DFT results

When the (132) surface of Sb2F13 in P-1 (ending in half a plane of F over F (out of Sb2F9), 2 F, half a plane of F, Sb2F8 (out of Sb2F9) and 2 F) is calculated with r²SCAN+rVV10 (remark: The work function lies outside the usual range, so it may be wrong), the work function is 10.3 eV.

We ran r²SCAN on the (10-11) surface of Ba3Al5 in P63/mmc (ending in half a plane of Ba over Ba and Al) and found that its work function is 2.3 eV.

When the (111) facet of Mn$_{3}$NiN antiperovskite (terminated by Mn$_{3}$Ni over N) is calculated with r²SCAN, the work function is 4.5 eV.

We ran r²SCAN on the (001) surface of FeSnRuO6 in P42nm (ending in FeO2 over RuO2) and found that its work function is 5.5 eV.

We ran r²SCAN on the (101) surface of PdPtAgZn in P4mm (ending in Ag over Pt) and found that its work function is 4.6 eV.

We ran r²SCAN on the (001) surface of NbAs2 in C2/m (ending in As over Nb) and found that its work function is 5.0 eV.

When the (11-21) surface of LaPdSn in P-62m (ending in PdSn over La) is calculated with r²SCAN, the work function is 3.9 eV.

When the (101) facet of tetragonal ZrAl$_{3}$ (terminated by Al over Al and Zr) is calculated with r²SCAN, the work function is 4.1 eV. When ZrAl3 (phase not stated) is measured, the work function is 3.31 eV (1400 K, approximate).